DFT results

MoN4NbTi2 [P-3m1], W_Mo, substituted fraction x = 1/4 by r2SCAN -> substitution energy 0.36 eV
PdTe2, (10-10) film, about 10 Å thick by PBE (remark: doubtful) -> density of states N(E) averaged over approximately EF ± 0.2 eV 0.272 states/eV per atom